Calculated properties

Compound	Method	Remark	Energy of the substitutional W above the most stable state of W there [eV]	Energy of the pair of substitutional W and a vacancy on Rh sites above the most stable state of W there [eV]
boundary diffusion of W in fcc Rh along the Σ11 (113)[1-10] symmetric tilt boundary	DFT-r2SCAN	this method missed its lab check	0.00	1.48